{"formula": "the gas-phase reaction AlCl2Br → AlClBr + Cl", "xc": "ωB97M(2)//PBE0-D3(BJ)", "remark": "not checked against measurements", "bond dissociation enthalpy at 298 K [kJ/mol]": 476.7}
{"formula": "amorphous indium gallium oxide (In:Ga = 1:2 in atomic ratio) with interstitial hydrogen", "case": "N = 180 atoms, sample 1, EF − E_CBM = 0, with respect to ½H2", "xc": "r2SCAN meta-GGA", "remark": "a learned potential made the glass; not checked against measurements", "E_f at the most stable site (q = +1) [eV]": -1.04, "minimum E_form over sites (q = -1, non-hydride structures omitted at q = -1) [eV]": 0.63}
{"formula": "low-density amorphous structure of InGaZnO4 at 5.53 grams per cubic centimetre", "case": "Zn atom (with a share of the trapped electrons; neighbours O at 1.96, 2.09 and 2.34 Å; nearest metal Zn at 2.49 Å; 2.47 Å from the defect) at interstitial H (charge -1; as a hydroxyl; nearest metals Ga at 2.4 Å, Zn at 2.5 Å, Zn at 2.5 Å, Zn at 2.9 Å and Ga at 3.1 Å)", "xc": "LAK on r2SCAN geometries", "remark": "such values missed their lab check; a learned potential made the glass; it may ionize in a larger cell; metals trap two of the electrons, and in HSE06 such forms are almost never as stable as charge +1; includes a lasting rearrangement of the glass; the sign means little, as η is near 1", "⁶⁷Zn quadrupole coupling C_Q (eQV_zz/h) [MHz]": 31.2, "quadrupole asymmetry parameter η": 0.99}
{"formula": "Si–C bond scission by water in the low-k SiOCH cluster model Si(OSiH3)(OH)2–CH3 under aqueous conditions", "case": "associative route in pure H₂O, 3 explicit waters in addition to the reactants", "xc": "ωB97M-V/C-PCM//B3LYP-D4", "remark": "this method missed its lab check; the change with temperature is unreliable; a lower path may exist", "log10 of the Eyring rate constant per bond (s⁻¹) in pure water at 80 °C": -19.0, "log10 of the Eyring rate constant per bond (s⁻¹) in pure water at 160 °C": -14.8}
{"formula": "elementary step PCH3* + * → CH3* + P* on θ-CuAl2(001) with Al termination", "xc": "RPBE//rev-vdW-DF2", "remark": "not checked against measurements", "ΔrE for separately adsorbed species [eV]": -0.48}
{"formula": "Ni/Si-terminated NiSi(010) surface with an adsorbed CH3C layer (lattice constants b < a < c)", "case": "surface cell area 1.16 nm²", "xc": "rev-vdW-DF2", "remark": "not checked against measurements", "adlayer formation energy per adsorbate at 0.9/nm², with gaseous CH4 and H2 as reference states [eV]": 1.44, "adlayer formation energy per adsorbate at 1.7/nm², with gaseous CH4 and H2 as reference states [eV]": 1.45, "adlayer formation energy per adsorbate at 3.5/nm², with gaseous CH4 and H2 as reference states [eV]": 1.52}
{"formula": "gas-phase dissociative ionization e⁻ + Ta(NtBu)Br3 → Ta(NtBu)Br2⁺ + Br + 2 e⁻", "xc": "ωB97M-V//ωB97X-D3(BJ)", "remark": "not checked against measurements", "thermochemical onset at 0 K [eV]": 11.76}
{"formula": "*WOI2 → *WI2 + *O over W(110)", "xc": "rev-vdW-DF2", "remark": "this method puts whole depositions too far uphill; a bond is so stretched that an adsorbate may be little more than its pieces", "ΔrE for separately adsorbed species [eV]": -0.65}
{"formula": "amorphous Si3N4 with 4.3 NH2 and 4.3 NH per nm²", "case": "reaction [C3H6Cl2Si]H* + RuO4 → [C3H6Cl2Si]ORuO2(OH)* at a full inhibitor layer of trichloro(propyl)silane (bound by Si(nPr)Cl3 + H* → SiC3H7Cl2* + HCl; 2.6 per nm²), less one molecule per cell,, 1.16 nm² cell", "xc": "HSE06-D3(BJ)//r2SCAN+rVV10", "remark": "not checked against measurements; from a constrained structure, not a true saddle; its edge-sharing tetrahedra may be unusually reactive; one patch of a glass that a learned potential made; the slab has a lower form", "energy of the transition state with respect to the separated reactants [eV]": -0.14, "ΔE‡ (from the adsorbed state) [eV]": 0.36}
{"formula": "the reaction AlH(acac)* → AlH* + acac* on Mo(110)", "case": "acac: acetylacetonate", "xc": "rev-vdW-DF2", "remark": "DFT didn't follow the whole path", "d(Al–O) at the transition state for the bond being cleaved [angstrom]": 2.89, "magnitude of the imaginary frequency at the transition state in the rigid-slab approximation [cm^-1]": 64, "Bader charge on the adsorbate in the transition state (net) [e]": -1.16, "ZPE correction to the forward barrier [eV]": 0.00}
{"formula": "amorphous indium gallium zinc oxide with an atomic ratio of In:Ga:Zn = 2:1:1", "case": "O atom (bonded to 3 In and 1 Ga at 1.88 to 2.65 Å), no defects, quench #6", "xc": "r2SCAN with semicore states", "remark": "such values missed their lab check; a learned potential made the glass", "C_Q (e²qQ/h) of ¹⁷O [MHz]": 2.83}
{"formula": "Ir(111) surface with a 1/4 ML (2×2) oxygen overlayer in fcc hollow sites", "case": "surface Ir atom (bonded to 9 Ir, and to N of the adsorbate; 1.0 Å below the adsorbate-free surface's top heavy atom; one of 2 alike) beside intact adsorbed Sn(NMe2)4, coverage 0.98 × 10¹⁴ cm⁻²", "xc": "RPBE ΔSCF on r2SCAN+rVV10 geometries", "remark": "its lab check passed, but had no case like this; partly dissociated, with a bond stretched by over 18%", "binding energy of the Ir 4f7/2 photoemission line (zero at the Fermi level, calibrated using one measured line) [eV]": 60.46, "ΔEB(Ir 4f7/2) relative to the substrate line [eV]": -0.35}
{"formula": "bare Ru(0001) surface", "case": "N atom (bonded to 2 N, and to Ru of the surface) of intact adsorbed benzotriazole, coverage 0.99 × 10¹⁴ cm⁻²", "xc": "r2SCAN on r2SCAN+rVV10 geometries", "Q_Bader of N (ground state) [e]": -0.23, "QTAIM charge of N in the presence of the core hole, including the hole's charge [e]": -0.44, "gain in QTAIM electron population of the adsorbate due to the core hole (exaggerates the charge transfer)": 0.90}
{"formula": "gaseous (bis(trimethylsilyl)amido)diethylindium (InEt2(hmds))", "case": "C atom (bonded to 3 H and C; one of 2 alike), free gas-phase molecule", "xc": "RPBE ΔSCF on r2SCAN+rVV10 geometries", "remark": "its lab check passed, but lacked some of these elements", "C 1s core-electron binding energy (CEBE) relative to vacuum after calibration to a single measured line [eV]": 290.17, "ΔEB(C 1s) relative to C bound to 4 H in CH4(g) [eV]": -0.67}
{"formula": "In-Zn-O in the amorphous phase (In:Zn at. ratio 1:1)", "case": "In atom (bonded to 5 O; 2.62 Å from the defect) at interstitial H (charge +1; as a hydroxyl; nearest metals Zn at 2.4 Å, In at 2.5 Å, Zn at 2.6 Å, In at 2.6 Å and In at 2.7 Å)", "xc": "LAK on r2SCAN geometries", "remark": "such values missed their lab check, which had only other elements; a learned potential made the glass", "quadrupole coupling constant C_Q of ¹¹⁵In [MHz]": 263}
{"formula": "amorphous indium gallium zinc oxide with an atomic ratio of In:Ga:Zn = 4:1:1", "case": "In atom (with a share of the trapped electrons; neighbours O at 2.13, 2.18 and 2.21 Å; nearest metal In at 2.74 Å; 2.69 Å from the defect) at interstitial H (charge -1; as a hydroxyl; nearest metals Ga at 2.5 Å, In at 2.6 Å, In at 2.7 Å, Ga at 2.8 Å and In at 3.1 Å)", "xc": "HSE06 ΔSCF on r2SCAN geometries", "remark": "not checked against measurements; a learned potential made the glass; metals trap two of the electrons, and in HSE06 such forms are almost never as stable as charge +1; includes a lasting rearrangement of the glass; without the cell's charged background, about 0.2 eV higher per unit of positive charge", "ΔEB(In 3d) with respect to the pristine-film In average [eV]": -0.09}
{"formula": "low quartz (silica)", "case": "O self-interstitial (O_i), defect charge of 0", "xc": "r2SCAN meta-GGA", "average net Bader charge of 3 oxygen atoms at a distance of 3.0 Å from the defect centre [e]": -1.61, "Q_O (Bader, single atom at r = 3.1 Å from the defect centre) [e]": -1.62, "Q_O (Bader, single atom at r = 3.3 Å from the defect centre) [e]": -1.61, "Q_O (Bader, single atom at r = 3.4 Å from the defect centre) [e]": -1.61, "Q_Si (Bader, single atom at r = 3.4 Å from the defect centre) [e]": 3.23, "Q_O (Bader, single atom at r = 3.5 Å from the defect centre) [e]": -1.62}
{"formula": "the gas-phase ligand exchange Nb(CH3)3Cl2 + AlH3 → NbH(CH3)2Cl2 + AlH2(CH3)", "xc": "ωB97M-V//ωB97X-D3(BJ)", "Eckart tunneling coefficient of the highest-lying transition state at 100 °C": 1, "Eckart tunneling coefficient of the highest-lying transition state at 200 °C": 1, "Eckart tunneling coefficient of the highest-lying transition state at 300 °C": 1, "Eckart tunneling coefficient of the highest-lying transition state at 400 °C": 1}
{"formula": "gas-phase reaction BH2Br → BBr + H2", "xc": "rev-vdW-DF2//PBE0-D3(BJ)", "remark": "the same calculation in ωB97M-V missed its lab check on main-group barriers", "activation enthalpy of an individual reaction step at 298 K [kJ/mol]": 350.2}
{"formula": "single K atom on a freestanding h-BN sheet, one layer thick, with one N atom removed", "case": "at its adsorption site for approach from above", "xc": "r2SCAN+rVV10", "remark": "this method missed its lab check", "height relative to the layer mid-plane (negative below) [angstrom]": 2.64}
{"formula": "isolated slab with 8 metal-atom layers built from bulk ferroelectric Pca21 Hf0.5Zr0.5O2 in the (011) orientation", "case": "P along c, Hf and Zr ordered on alternate planes, F⁻ adsorption on the positive side and F-for-O substitution on the negative side, 1 of each per 37 Å²", "xc": "LDA on r2SCAN+rVV10 geometries", "remark": "not checked against measurements; rough, as the bare film leaves this phase", "reaction energy per pair of surface charges added to the bare film, consuming HF and releasing H2O (negative = favorable) [eV]": -2.124}
{"formula": "RhAl thermal ALD with alternating RhH(PF3)4 and AlH(CH3)2 pulses, RhH(PF3)4 first, on RhAl(110) with mixed Al–Rh termination", "case": "doses: 10 Pa for 2 s then 100 Pa for 10 s, with 5 s purges", "xc": "a mean-field microkinetic model on r2SCAN+rVV10//rev-vdW-DF2 (worse than guessing on published processes)", "remark": "this model missed its lab check; growth from the precursor alone may be false; saturation is unsure, as dense layers rebuild the surface; unlimited, CVD-like growth from an endless supply of gas, off the film's composition, with solid AlF3 favoured; the co-reactant alone keeps depositing its own metal; not yet steady", "net growth per cycle (GPC) of Al at 300 °C [atoms/nm²]": 0.59, "net growth per cycle (GPC) of Rh at 300 °C [atoms/nm²]": 0.23}
{"formula": "gaseous IrHCl", "case": "name: chlorohydridoiridium", "xc": "B2GP-PLYP-D3(BJ)//ωB97X-D3(BJ)", "remark": "not checked against measurements; not a one-electron transition, so may not be a spectrum's first strong band", "vertical EA [eV]": 1.70}
{"formula": "the aqueous cleavage of the Ge-Si bond of Ge(SiH3)2F-SiH3 (a cluster model of SiGe) by water", "case": "3 further explicit waters, in pure water, associative path", "xc": "ωB97M-V/SMD//B3LYP-D4", "remark": "this method missed its lab check; a structure keeps a stray imaginary mode", "electronic energy of INT (adduct) relative to infinitely separated reactants [kJ/mol]": -25.5}